First-principles data

SnSe (Cmc2_1); HSE; computed E_gap 0.95 eV; vs experiment: SnSe (Pnma): band gap 0.9 eV (approximate)
Ga2ZrS4 (P3m1); HSE; computed E_gap 1.13 eV
POI3 (C2/m); HSE; computed E_gap 2.73 eV
AlLuO3 (R-3c); HSE; computed E_gap 7.05 eV